With r2SCAN, against HSE06's band edges, we obtain for P on S's site in NaAgBeSiS4 (I-4) an acceptor level above the VBM of 1.37 eV, a depth of the defect's deepest level from the nearer band edge of 1.37 eV, an acceptor-related photoluminescence band maximum ħω_max of 1.54 eV and a classical energy barrier to non-radiative capture at the defect of 0.98 eV.